r2SCAN gives Ba2YPdO6 (Fm-3m) a magnetisation of 0.080 T and a spin polarisation at Fermi level of -99 %.
r2SCAN gives Ga3Ru4Ta (I4/mmm) an interband ε2 (3 eV) of 22 and an interband ε2 (5 eV) of 12.
r2SCAN predicts that Pt3Pd6CaSr2 (R-3m) has a unscreened plasma energy of free electrons of 2.76 eV, a least unscreened plasma energy over polarisations of 2.45 eV, a lowest plasmon of 9.09 eV, a plasmonic quality −ε1/ε2 at 633 nm of 0.30, a sunlight absorbed by an opaque piece of 39 % and a daylight through a 10 nm film of 26 %.
r2SCAN gives ZnNi6Ti5 (Immm) a unscreened plasma energy of free electrons of 3.16 eV, a least unscreened plasma energy over polarisations of 2.68 eV, a lowest plasmon of 14.79 eV, a sunlight absorbed by an opaque piece of 45 %, a daylight through a 10 nm film of 26 % and a width of hyperbolic range of 0.00 eV.
r2SCAN+rVV10 gives SrS2 (C2/c) an energy of formation of -1.6 eV/atom.
r2SCAN gives GaZn2PdCa (Imm2) a reflectance (450 nm) of 65 %, a reflectance (550 nm) of 75 %, a reflectance (633 nm) of 73 % and a reflectance (650 nm) of 74 %.
r2SCAN gives Zn10Ag2Sc (Fmmm) a resistivity times mean free path along worst axis of 12.0 ×10⁻¹⁶ Ω m².
r2SCAN predicts that Zn3PtSr2 (Fmmm) has a states at the Fermi level per eV per atom of its element (Sr 4d) of 0.53, a states at the Fermi level per eV per atom of its element (Pt 5d) of 0.15 and a states at the Fermi level per eV per atom of its element (Zn 3d) of 0.006.
r2SCAN predicts that Mg2AuIn8 (P4/mmm) has a unscreened plasma energy of free electrons of 7.56 eV, a least unscreened plasma energy over polarisations of 7.16 eV, a lowest plasmon of 11.06 eV, a plasmonic quality −ε1/ε2 at 633 nm of 2.0, a sunlight absorbed by an opaque piece of 13 % and a daylight through a 10 nm film of 14 %.
r2SCAN gives Pt3Mn (P6_3/mmc) a unscreened plasma energy of free electrons of 5.69 eV, a least unscreened plasma energy over polarisations of 5.37 eV, a plasmonic quality −ε1/ε2 at 633 nm of 0.32, a sunlight absorbed by an opaque piece of 34 %, a daylight through a 10 nm film of 23 % and a width of hyperbolic range of 0.00 eV.
r2SCAN+rVV10 gives NO6Cl (C2/c) an electron density of states mass of 35 m_e, an effective density of conduction states at 300 K of 5.2e+21 per cm³, a distance to the next conduction band of 0.00 eV, a hole mass of 15 m_e, a hole density of states mass of 19 m_e and an effective density of valence states at 300 K of 2.1e+21 per cm³.
r2SCAN gives Ga4Na (I4/mmm) a colour CIELAB (L*) of 82, a colour CIELAB (a*) of 0.00, a colour CIELAB (b*) of -2 and a colour CIELAB (C*) of 2.
r2SCAN+U predicts that MoTiInO6 (P4_2nm) has a nearest neighbours (Mo–O) of 1.91 Å, a nearest neighbours (Ti–O) of 1.93 Å and a nearest neighbours (In–O) of 2.09 Å.
r2SCAN predicts that Pd3IrGe4 (Pm) has an elastic constant (C46) of -4.5 GPa.
r2SCAN gives Ta6Zn7 (R-3m) a volume of 15 Å³/atom.
r2SCAN predicts that Zr3CoNiPdAl3 (P-6) has a states at the Fermi level of 0.40 per eV per atom.